{"formula": "amorphous Zn26.5W7.9Ge5.1O60.5", "xc": "r²SCAN+rVV10", "remark": "a learned potential made the glass", "mean Born charge (Ge) [e]": 3.40, "mean Born charge (O) [e]": -1.95, "mean Born charge (W) [e]": 5.27, "mean Born charge (Zn) [e]": 2.23}
{"formula": "amorphous Si42Al40Zr18 oxide", "xc": "r2SCAN", "remark": "a learned potential made the glass", "static dielectric constant": 6.962}
{"formula": "amorphous Sn20.1Si7.2Mg6.8Ga1.8O64.1", "xc": "r²SCAN+rVV10", "remark": "a learned potential made the glass", "Cahill-Pohl minimum thermal conductivity at 300 K [W/(m K)]": 1.0, "Cahill-Pohl minimum thermal conductivity at high temperature [W/(m K)]": 1.1, "longitudinal speed of sound [km/s]": 5.36, "transverse speed of sound [km/s]": 2.80}
{"formula": "amorphous ZrSiO4", "case": "Ti on Zr's site, mean over sites", "xc": "r2SCAN", "remark": "the same calculation in HSE06 failed its lab check; a learned potential made the glass", "transition level above valence band (+1/0) [eV]": 0.06, "transition level above valence band (0/-1) [eV]": 3.84, "transition level above valence band (-1/-2) [eV]": 4.46}
{"formula": "amorphous germanium-tellurium-sulfur (26 at.% Ge, 49 at.% Te and 25 at.% S)", "xc": "r²SCAN+rVV10", "remark": "a learned potential made the glass; this method failed its lab check; its conductivities tend to be low", "Allen-Feldman thermal conductivity at 300 K [W/(m K)]": 0.127, "thermal diffusivity at 300 K [mm²/s]": 0.105}
{"formula": "amorphous Bi23.7Ti11.8Zn2.7O61.8", "xc": "r²SCAN+rVV10", "remark": "a learned potential made the glass", "density [g/cm³]": 7.327, "Young's modulus [GPa]": 66.801, "mean coordination of the cations": 5.338, "mean bond length [Å]": 2.178, "formation energy [eV/atom]": -2.043}
{"formula": "amorphous Sn25In7.1Zn3.6O64.3", "xc": "r²SCAN+rVV10", "remark": "a learned potential made the glass", "electronic dielectric constant": 4.35, "static dielectric constant": 16.9}
{"formula": "amorphous zirconium-silicon (64 at.% Zr and 36 at.% Si)", "xc": "r2SCAN", "remark": "a learned potential made the glass", "Kubo-Greenwood resistivity at 300 K [μΩ cm]": 214}
{"formula": "amorphous LaAlO3", "case": "Ta substitutional on La, mean over sites", "xc": "HSE06", "remark": "this method missed its lab check; a learned potential made the glass", "vertical level above valence band (charge +1 to +2) [eV]": 2.43, "vertical level below conduction band (charge +1 to +2) [eV]": 2.84, "vertical level above valence band (charge 0 to +1) [eV]": 2.92, "vertical level below conduction band (charge 0 to +1) [eV]": 2.34, "vertical level above valence band (charge -1 to 0) [eV]": 3.54, "vertical level below conduction band (charge -1 to 0) [eV]": 1.74}
{"formula": "amorphous Al20.5La10.7Y8.5B4.9O32.7N22.7", "xc": "r²SCAN with HSE06's shift", "remark": "a learned potential made the glass", "calculated Tauc gap [eV]": 3.930, "refractive index at 633 nm": 2.047}
{"formula": "amorphous La2Hf2O7", "case": "Cl substitutional on O, mean over sites, Fermi level at the valence band's top, against Cl2 molecules and O2 molecules", "xc": "HSE06", "remark": "this method failed its lab check; a learned potential made the glass", "formation energy (charge +1) [eV]": -1.46}
{"formula": "amorphous Ta84Hf16 oxide", "xc": "r²SCAN+rVV10", "remark": "a learned potential made the glass; this method failed its lab check; its conductivities tend to be low", "Allen-Feldman thermal conductivity (600 K) [W/(m K)]": 0.830}
{"formula": "amorphous Si29.4Na5.5Zn1.8O63.3", "xc": "r²SCAN with HSE06's shift", "remark": "a learned potential made the glass", "calculated Tauc gap [eV]": 6.180, "refractive index at 633 nm": 1.498}
{"formula": "amorphous Si27.4Al12.9O30.4N29.2", "xc": "r²SCAN+rVV10", "remark": "a learned potential made the glass; this method failed its lab check; its conductivities tend to be low", "Allen-Feldman thermal conductivity (600 K) [W/(m K)]": 1.55}
{"formula": "amorphous Hf50Si30Zr13La7 oxide", "xc": "r²SCAN with HSE06's shift", "remark": "a learned potential made the glass", "calculated Tauc gap [eV]": 5.649, "refractive index at 633 nm": 1.932}
{"formula": "amorphous Hf21.6Mg15.2Sr3.2O56.3N3.6", "xc": "r²SCAN+rVV10", "remark": "a learned potential made the glass", "mean Born charge (Hf) [e]": 4.68, "mean Born charge (Mg) [e]": 2.10, "mean Born charge (N) [e]": -2.87, "mean Born charge (O) [e]": -2.33, "mean Born charge (Sr) [e]": 2.60}
{"formula": "amorphous SiO2", "case": "C substitutional on O, mean over sites, Fermi level at the valence band's top, against graphite and O2 molecules", "xc": "r2SCAN", "remark": "the same calculation in HSE06 failed its lab check; a learned potential made the glass", "formation energy (charge +2) [eV]": 6.21, "formation energy (charge +1) [eV]": 6.48, "formation energy (charge 0) [eV]": 8.00, "formation energy (charge -1) [eV]": 12.26, "formation energy (charge -2) [eV]": 18.04}
{"formula": "amorphous germanium-silicon-selenium (29 at.% Ge, 32 at.% Si and 39 at.% Se)", "xc": "r²SCAN with HSE06's shift", "remark": "a learned potential made the glass", "refractive index at 1550 nm": 3.229}
{"formula": "amorphous germanium-antimony-selenium (5 at.% Ge, 48 at.% Sb and 47 at.% Se)", "xc": "r²SCAN+rVV10", "remark": "a learned potential made the glass", "mean Born charge (Ge) [e]": 2.30, "mean Born charge (Sb) [e]": 2.00, "mean Born charge (Se) [e]": -2.30}
{"formula": "amorphous Ge47Se53", "xc": "r²SCAN+rVV10", "remark": "a learned potential made the glass", "mean Born charge (Ge) [e]": 2.22, "mean Born charge (Se) [e]": -1.96}
{"formula": "amorphous La16.6Hf13Si6.5O63.9", "xc": "r²SCAN+rVV10", "remark": "a learned potential made the glass", "electronic dielectric constant": 3.87, "static dielectric constant": 20.9}
{"formula": "amorphous Hf19.8Lu12.3Al4O64", "xc": "r²SCAN+rVV10", "remark": "a learned potential made the glass", "density [g/cm³]": 8.66}
{"formula": "amorphous germanium-antimony-selenium-sulfur (39 at.% Ge, 19 at.% Sb, 6.7 at.% Se and 35.3 at.% S)", "xc": "r²SCAN+D3", "remark": "a learned potential made the glass", "formation energy [eV/atom]": -0.093}
{"formula": "amorphous Si41Ge17Te42", "xc": "r²SCAN+rVV10", "remark": "a learned potential made the glass; its conductivities tend to be high", "Cahill-Pohl minimum thermal conductivity at 300 K [W/(m K)]": 0.40, "Cahill-Pohl minimum thermal conductivity at high temperature [W/(m K)]": 0.41, "longitudinal speed of sound [km/s]": 3.25, "transverse speed of sound [km/s]": 1.86}